formula, space group, system, method, remark, result
"amorphous SiO2 with 4.1 OH per nm², carrying the product of O-H* + Ru(dmpd)2 → O-Ru(dmpd)* + Hdmpd", -, "reaction Ru(dmpd)* + H2 → RuH* + Hdmpd, 1.45 nm² cell", r2SCAN+rVV10, not checked against measurements; one patch of a glass that a learned potential made; the precursor's own reaction is doubtful; the slab has a lower form, reaction energy (from the separated reactants to the adsorbed products) -0.39 eV; reaction energy (from the separated reactants to the separated products) 2.47 eV; desorption energy of the gaseous product 2.86 eV
reaction N2* → 2 N* on Ni-terminated δ-Ni2Si(100) (axes b < a < c), -, -, optB88-vdW//rev-vdW-DF2, the same calculation in rev-vdW-DF2 missed its lab check; a much lower path may exist, activation barrier from the adsorbed reactant 2.55 eV; energy of the transition state relative to the gas-phase reactant 1.67 eV
paratellurite (TeO2), -, Ga on the Te site, r2SCAN with HSE06 band edges, a lower state may be missing; the carriers may be the host's own; a charge may not be stable, zero phonon line (hole capture at charge -3) 3.52 eV; relaxation energy (hole capture at charge -3) 1.03 eV; mean phonon energy (hole capture at charge -3) 43 meV; classical barrier to nonradiative capture (hole capture at charge -3) 1.50 eV; emission width at 300 K (hole capture at charge -3) 0.60 eV
MgO, -, F interstitial, DD-RSH-CAM, a lower state may be missing; the guest may have taken a host atom's site; the host's gap may be too wide; this method missed its lab check, transition level above valence band (+1/-1) 4.38 eV; transition level below conduction band (+1/-1) 4.15 eV
Pt2Al, #62, -, rev-vdW-DF2, not checked against measurements, harmonic free energy of formation at 200 °C -0.847 eV/atom; harmonic free energy of formation at 300 °C -0.846 eV/atom; harmonic free energy of formation at 400 °C -0.844 eV/atom
melt-quenched TiN film of about 10 Å thickness between two fcc Rh(111) crystals, -, "lowest-energy one of 3 small samples, layers from the bottom up, close-packed rows in parallel, electrodes twinned", r2SCAN, a learned potential made the glass; the film is partly ordered, mean Bader charge of the interlayer's N atoms -1.58 e; mean Bader charge of the interlayer's Ti atoms 1.80 e
S substituting for Ni at the coincidence interface of NiAl(110) with bcc Ta(110), -, "on the Ni site 0.5 Å from the interface, 1 solute atom per 0.70 nm², 2:3 surface cell match, 0° rotation, Ta strained by 0.1% and 0.1%", r2SCAN, "not checked against measurements; an idealized interface, with no sites tried inside the Ta", segregation energy from a substitutional site in bulk NiAl (negative if bound) -1.36 eV
*SiBr2N(CH3)2 decomposition to *N(CH3)2 + *SiBr2 over the Si-terminated (021) facet of ZrSi2 (lattice constants c < a < b), -, -, harmonic transition-state theory on rev-vdW-DF2, this method missed its lab check on barriers, "log10 of the forward rate constant in s⁻¹ (200 °C) 7.5; log10 of the forward rate constant in s⁻¹ (300 °C) 8.3; log10 of the forward rate constant in s⁻¹ (400 °C) 8.9; log10 of the backward rate constant in s⁻¹ (300 °C, per site at unit coverages) 3.6"